Computed values

LC-ωPBE-D3(BJ)/SMD//B3LYP-D4 predicts that aqueous silicon–silicon bond oxidation in the Si(SiH₃)₂F–SiH₃ cluster model of Si with peracetic acid as the oxidizer (extra explicit H2O: 3, etchant: 1 mol/L, reaction type: multistep oxidation) (remark: this method missed its lab check; the change with temperature is unreliable) has a log10(k_Eyring/s⁻¹) per bond at 80 °C with 1 mol/L etchant of -3.2.
r²SCAN-D4/SMD//B3LYP-D4 predicts that Sc–O bond cleavage in Sc(OH)₂(H₂O)-OSc(OH)₂(H₂O) (a cluster model of Sc₂O₃) by HF in aqueous solution (3 additional explicit waters, etchant concentration 1 mol/L, via initial coordination of the entering group to the metal) (remark: this method missed its lab check; the change with temperature is unreliable; the metal has fewer neighbors than in many solids, so may react far more easily than its film; the metal may hold too few waters; ωB97M-V's barriers on metals are below measured ones; forms with a further bridge, which can be much lower, were left out) has a log10(k_Eyring/s⁻¹) per bond at 80 °C with 1 mol/L etchant of 5.6.
ωB97M-V/C-PCM//B3LYP-D4 predicts that HF/HCl-induced Si–O scission in Si(OH)F₂-OSiH₃ (a cluster mimicking SiO₂) in aqueous medium (associative mechanism, 3 additional explicit waters, preformed etchant complex at 1 mol/L) (remark: this method missed its lab check; the change with temperature is unreliable) has a log10(k_Eyring/s⁻¹) per bond at 80 °C with 1 mol/L pre-associated etchant of 3.4.
LC-ωPBE-D3(BJ)/SMD//B3LYP-D4 predicts that the aqueous cleavage of the W-O bond of WO2(OH)-OWO2OH (a cluster model of WO3) by HF2⁻ with NH4⁺ (3 further explicit waters, etchant at 1 mol/L, its parts already together, a path on which the metal first binds the new group) (remark: this method missed its lab check; the change with temperature is unreliable; the metal has fewer neighbors than in many solids, so may react far more easily than its film; the metal may hold too few waters; ωB97M-V's barriers on metals are below measured ones; forms with a further bridge, which can be much lower, were left out) has a log10(k_Eyring/s⁻¹) per bond at 80 °C with 1 mol/L pre-associated etchant of 5.6.
LC-ωPBE-D3(BJ)/SMD//B3LYP-D4 predicts that the aqueous cleavage of the Ga-N bond of Ga(OH)2(H2O)-NHGa(OH)2(H2O) (a cluster model of GaN) by NH2OH (by its O) (3 further explicit waters, etchant at 1 mol/L, a path on which the metal first binds the new group) (remark: this method missed its lab check; the change with temperature is unreliable; the metal has fewer neighbors than in many solids, so may react far more easily than its film; the metal may hold too few waters; ωB97M-V's barriers on metals are below measured ones; forms with a further bridge, which can be much lower, were left out) has a log10(k_Eyring/s⁻¹) per bond at 80 °C with 1 mol/L etchant of 2.9.
PBE0-D3(BJ)/SMD//B3LYP-D4 gives the aqueous cleavage of the Ga-P bond of GaCl2(H2O)-PH2 (a cluster model of GaP) by H3PO4 (3 further explicit waters, etchant at 1 mol/L, a path on which the metal first binds the new group) (remark: this method missed its lab check; the change with temperature is unreliable; the metal has fewer neighbors than in many solids, so may react far more easily than its film; the metal may hold too few waters; ωB97M-V's barriers on metals are below measured ones) a log10(k_Eyring/s⁻¹) per bond at 80 °C with 1 mol/L etchant of 5.6 and a log10(k_Eyring/s⁻¹) per bond at 160 °C with 1 mol/L etchant of 4.9.
ωB97M-V/C-PCM//B3LYP-D4 predicts that the Si-Si bond oxidation step with HO₂⁻(aq) for SiHF-Si on a (100)-like edge of a ten-atom cage cluster cut from bulk Si and terminated with H (extra explicit H2O: 3, etchant: 1 mol/L, reaction type: multistep oxidation) (remark: this method missed its lab check; the change with temperature is unreliable) has a log10(k_Eyring/s⁻¹) per bond at 80 °C with 1 mol/L etchant of 7.5.
ωB97M-V/C-PCM//B3LYP-D4 gives the water-induced splitting of the Si–N linkage of Si(OH)₃-NH₂ (a molecular model of silicon nitride) in aqueous media (associative route in pure H₂O, 6 explicit waters in addition to the reactants) (remark: this method missed its lab check; the change with temperature is unreliable; ωB97M-V's Si-N barriers are far below those from measured etch rates) a log10 of the Eyring rate constant per bond (s⁻¹) in pure water at 80 °C of 3.5 and a log10 of the Eyring rate constant per bond (s⁻¹) in pure water at 160 °C of 3.3.
PBE0-D3(BJ)/SMD//B3LYP-D4 gives the aqueous cleavage of the Si-C bond of Si(OH)3-C2H5 (a cluster model of a low-k film, as made or after a plasma) by water (3 further explicit waters, in pure water, dissociative path) (remark: this method missed its lab check; the change with temperature is unreliable) a log10 of the Eyring rate constant per bond (s⁻¹) in pure water at 80 °C of -17.1 and a log10 of the Eyring rate constant per bond (s⁻¹) in pure water at 160 °C of -13.2.
r²SCAN-D4/SMD//B3LYP-D4 predicts that the aqueous cleavage of the Ti-O bond of Ti(OH)3-OSi(OH)3 (a cluster model of a silicate of Ti) by OH⁻ (3 further explicit waters, etchant at 1 mol/L, hydrolysis) (remark: this method missed its lab check; the change with temperature is unreliable; the vibrations don't confirm a saddle; the metal has fewer neighbors than in many solids, so may react far more easily than its film; the metal may hold too few waters; ωB97M-V's barriers on metals are below measured ones; forms with a further bridge, which can be much lower, were left out) has a log10(k_Eyring/s⁻¹) per bond at 80 °C with 1 mol/L etchant of 6.5.
PBE0-D3(BJ)/SMD//B3LYP-D4 gives the aqueous cleavage of the Ti-N bond of Ti(NH2)3-NHTi(NH2)3 (a cluster model of a nitrogen-rich nitride of Ti) by HF (3 additional explicit waters, etchant concentration 1 mol/L, via initial coordination of the entering group to the metal) (remark: this method missed its lab check; the change with temperature is unreliable; the metal has fewer neighbors than in many solids, so may react far more easily than its film; the metal may hold too few waters; ωB97M-V's barriers on metals are below measured ones; forms with a further bridge, which can be much lower, were left out) a log10(k_Eyring/s⁻¹) per bond at 80 °C with 1 mol/L etchant of 6.8.
PBE0-D3(BJ)/SMD//B3LYP-D4 gives the aqueous cleavage of the Si-N bond of Si(OPO(OH)2)(OH)2-NHSiH3 (a cluster model of nitride in phosphoric acid) by H3PO4 (3 additional explicit H₂O, etchant at 1 mol L⁻¹, associative reaction path) (remark: this method missed its lab check; the change with temperature is unreliable; ωB97M-V's Si-N barriers are far below those from measured etch rates) a log10(k_Eyring/s⁻¹) per bond at 80 °C with 1 mol/L etchant of 8.7 and a log10(k_Eyring/s⁻¹) per bond at 160 °C with 1 mol/L etchant of 9.3.
LC-ωPBE-D3(BJ)/SMD//B3LYP-D4 predicts that the aqueous cleavage of the Si-F bond of Si(SiH3)3-F (a cluster model of silicon after a halogen's etch) by water (helped by NH4⁺) (direct reaction in 1 M etchant without forming an adduct, 3 extra explicit solvent waters) (remark: this method missed its lab check; the change with temperature is unreliable) has a log10(k_Eyring/s⁻¹) per bond at 80 °C with 1 mol/L etchant of -0.1.
r²SCAN-D4/SMD//B3LYP-D4 gives the SiHF₂-GeH₃ + H₂O₂ reaction in water (Si–Ge bond oxidation, cluster model of SiGe) (extra explicit H2O: 3, etchant: 1 mol/L, reaction type: multistep oxidation) (remark: this method missed its lab check; the change with temperature is unreliable; ωB97M-V's barriers for Ge and SiGe are far above those from measured etch rates) a log10(k_Eyring/s⁻¹) per bond at 80 °C with 1 mol/L etchant of 7.9.
ωB97M-V/C-PCM//B3LYP-D4 gives the Si-N bond-breaking reaction between the SiON model cluster Si(OSiH₃)₂(OH)-NHSiH₃ and water in aqueous solution (associative route in pure H₂O, 3 explicit waters in addition to the reactants) (remark: this method missed its lab check; the change with temperature is unreliable; ωB97M-V's Si-N barriers are far below those from measured etch rates) a log10 of the Eyring rate constant per bond (s⁻¹) in pure water at 80 °C of -2.4 and a log10 of the Eyring rate constant per bond (s⁻¹) in pure water at 160 °C of -1.5.
r²SCAN-D4/SMD//B3LYP-D4 gives the aqueous oxidation of the Si-H bond of Si(OSiH3)3-H (a cluster model of silicon's native oxide) by ClO⁻ (3 further explicit waters, etchant at 1 mol/L, multistep oxidation) (remark: this method missed its lab check; the change with temperature is unreliable) a log10(k_Eyring/s⁻¹) per bond at 80 °C with 1 mol/L etchant of 5.2.
PBE0-D3(BJ)/SMD//B3LYP-D4 predicts that Sn-O bond breaking by HF(aq) plus H₃O⁺(aq) in SnO₂ modeled as a Sn(OH)₃-OSn(OH)₃ cluster (3 extra explicit H2O, [preassociated etchant] = 1 M, via initial coordination of the entering group to the metal) (remark: this method missed its lab check; the change with temperature is unreliable; the metal has fewer neighbors than in many solids, so may react far more easily than its film; the metal may hold too few waters; ωB97M-V's barriers on metals are below measured ones; forms with a further bridge, which can be much lower, were left out) has a log10(k_Eyring/s⁻¹) per bond at 80 °C with 1 mol/L pre-associated etchant of 6.7.
DLPNO-CCSD(T)/CBS//B3LYP-D4 plus ωB97M-V/SMD solvation gives aqueous-phase silicon–nitrogen bond hydrolysis assisted by H₃PO₄ in silicon nitride modeled as the Si(NH₂)₃-NH₂ cluster (3 additional explicit H₂O, etchant at 1 mol L⁻¹, associative reaction path) (remark: this method missed its lab check; the change with temperature is unreliable; ωB97M-V's Si-N barriers are far below those from measured etch rates) a log10(k_Eyring/s⁻¹) per bond at 80 °C with 1 mol/L etchant of 6.0 and a log10(k_Eyring/s⁻¹) per bond at 160 °C with 1 mol/L etchant of 6.3.
ωB97M-V/C-PCM//B3LYP-D4 gives the aqueous cleavage of the Si-C bond of Si(OH)3-CH3 (a cluster model of a low-k organosilicate) by water (3 further explicit waters, in pure water, associative path) (remark: this method missed its lab check; the change with temperature is unreliable) a log10 of the Eyring rate constant per bond (s⁻¹) in pure water at 80 °C of -20.4 and a log10 of the Eyring rate constant per bond (s⁻¹) in pure water at 160 °C of -16.0.
LC-ωPBE-D3(BJ)/SMD//B3LYP-D4 predicts that the hydrolytic scission of the Si–Si bond of the silicon model cluster Si(SiH₃)F₂-SiH₃ in water with assistance from ethylenediamine (EDA) (3 additional explicit H₂O, etchant at 1 mol L⁻¹, associative reaction path) (remark: this method missed its lab check; the change with temperature is unreliable) has a log10(k_Eyring/s⁻¹) per bond at 80 °C with 1 mol/L etchant of 5.6.
PBE0-D3(BJ)/SMD//B3LYP-D4 gives Si–N hydrolysis of SiH₂(NH₂)-NHSiH₃ (H-rich nitride/polysilazane cluster model) in pure water (associative route in pure H₂O, 3 explicit waters in addition to the reactants) (remark: this method missed its lab check; the change with temperature is unreliable; ωB97M-V's Si-N barriers are far below those from measured etch rates) a log10 of the Eyring rate constant per bond (s⁻¹) in pure water at 80 °C of 0.5 and a log10 of the Eyring rate constant per bond (s⁻¹) in pure water at 160 °C of 1.2.
PBE0-D3(BJ)/SMD//B3LYP-D4 gives the aqueous cleavage of the Si-N bond of Si(NH2)3-NHSiH3 (a cluster model of silicon nitride) by water (helped by NH4⁺) (3 additional explicit H₂O, etchant at 1 mol L⁻¹, associative reaction path) (remark: this method missed its lab check; the change with temperature is unreliable; probably overstates the barrier, as another protonated group would leave first; ωB97M-V's Si-N barriers are far below those from measured etch rates) a log10(k_Eyring/s⁻¹) per bond at 80 °C with 1 mol/L etchant of 5.3.
LC-ωPBE-D3(BJ)/SMD//B3LYP-D4 predicts that the cleavage of the Y–O bond by H₂O₂ (O–O bond retained) in water for the YCl₂(H₂O)-OY(OH)₂(H₂O) cluster model of Y₂O₃ (3 additional explicit waters, etchant concentration 1 mol/L, via initial coordination of the entering group to the metal) (remark: this method missed its lab check; the change with temperature is unreliable; the metal has fewer neighbors than in many solids, so may react far more easily than its film; the metal may hold too few waters; ωB97M-V's barriers on metals are below measured ones; forms with a further bridge, which can be much lower, were left out) has a log10(k_Eyring/s⁻¹) per bond at 80 °C with 1 mol/L etchant of 7.4.
PBE0-D3(BJ)/SMD//B3LYP-D4 predicts that the aqueous cleavage of the Ge-Si bond of GeH2(SiH3)-SiH3 (a cluster model of SiGe) by water (helped by F⁻) (3 further explicit waters, etchant at 1 mol/L, direct path with no adduct) (remark: this method missed its lab check; the change with temperature is unreliable; rough, as its top isn't a saddle; ωB97M-V's barriers for Ge and SiGe are far above those from measured etch rates) has a log10(k_Eyring/s⁻¹) per bond at 80 °C with 1 mol/L etchant of -14.3.
DLPNO-CCSD(T)/CBS//B3LYP-D4 plus ωB97M-V/SMD solvation gives the reaction Si(SiH₃)F₂-SiH₃ + OH⁻ (Si-Si cleavage, aqueous, Si cluster model) (3 additional explicit H₂O, etchant at 1 mol L⁻¹, associative reaction path) (remark: this method missed its lab check; the change with temperature is unreliable) a log10(k_Eyring/s⁻¹) per bond at 80 °C with 1 mol/L etchant of 5.3.
ωB97M-V/C-PCM//B3LYP-D4 predicts that the aqueous cleavage of the Si-Br bond of Si(SiH3)3-Br (a cluster model of silicon after a halogen's etch) by H3PO4 (3 further explicit waters, etchant at 1 mol/L, associative path) (remark: this method missed its lab check; the change with temperature is unreliable; rough, as its top isn't a saddle) has a log10(k_Eyring/s⁻¹) per bond at 80 °C with 1 mol/L etchant of 6.5 and a log10(k_Eyring/s⁻¹) per bond at 160 °C with 1 mol/L etchant of 5.9.
r²SCAN-D4/SMD//B3LYP-D4 predicts that Ge-H oxidation of the Ge model cluster GeH(GeH₃)F-H by HO₂⁻(aq) (extra explicit H2O: 3, etchant: 1 mol/L, reaction type: multistep oxidation) (remark: this method missed its lab check; the change with temperature is unreliable; ωB97M-V's barriers for Ge and SiGe are far above those from measured etch rates) has a log10(k_Eyring/s⁻¹) per bond at 80 °C with 1 mol/L etchant of 2.7.
r²SCAN-D4/SMD//B3LYP-D4 predicts that NH₂O⁻-mediated Si–O bond scission in the SiO₂ model cluster SiF₃-OSi(OH)₃ in water (3 additional explicit H₂O, etchant at 1 mol L⁻¹, associative reaction path) (remark: this method missed its lab check; the change with temperature is unreliable) has a log10(k_Eyring/s⁻¹) per bond at 80 °C with 1 mol/L etchant of 5.1.
r²SCAN-D4/SMD//B3LYP-D4 gives Ga–O bond cleavage in Ga(OH)F(H₂O)-OGa(OH)₂(H₂O) (a cluster model of Ga₂O₃) by HF in aqueous solution (3 additional explicit waters, etchant concentration 1 mol/L, via initial coordination of the entering group to the metal) (remark: this method missed its lab check; the change with temperature is unreliable; the metal has fewer neighbors than in many solids, so may react far more easily than its film; the metal may hold too few waters; ωB97M-V's barriers on metals are below measured ones; forms with a further bridge, which can be much lower, were left out) a log10(k_Eyring/s⁻¹) per bond at 80 °C with 1 mol/L etchant of 7.5.
PBE0-D3(BJ)/SMD//B3LYP-D4 gives the aqueous cleavage of the As-O bond of As(OH)2-OAs(OH)2 (a cluster model of the native oxide of a III-V compound of As) by OH⁻ (3 additional explicit H₂O, etchant at 1 mol L⁻¹, associative reaction path) (remark: this method missed its lab check; the change with temperature is unreliable) a log10(k_Eyring/s⁻¹) per bond at 80 °C with 1 mol/L etchant of 3.9.
PBE0-D3(BJ)/SMD//B3LYP-D4 predicts that the aqueous cleavage of the Si-O bond of SiH-O at a corner of the cage Si4O6, whose other corners bear H (a cluster model of hydrogen silsesquioxane) by water (helped by H3PO4) (3 additional explicit H₂O, etchant at 1 mol L⁻¹, associative reaction path) (remark: this method missed its lab check; the change with temperature is unreliable; a lower path may exist) has a log10(k_Eyring/s⁻¹) per bond at 80 °C with 1 mol/L etchant of 2.8 and a log10(k_Eyring/s⁻¹) per bond at 160 °C with 1 mol/L etchant of 2.8.
r²SCAN-D4/SMD//B3LYP-D4 gives the aqueous cleavage of the Si-O bond of SiF3-OB(OH)2 (a cluster model of borosilicate glass) by water (helped by H3PO4) (3 further explicit waters, etchant at 1 mol/L, associative path) (remark: this method missed its lab check; the change with temperature is unreliable) a log10(k_Eyring/s⁻¹) per bond at 80 °C with 1 mol/L etchant of 6.0 and a log10(k_Eyring/s⁻¹) per bond at 160 °C with 1 mol/L etchant of 5.2.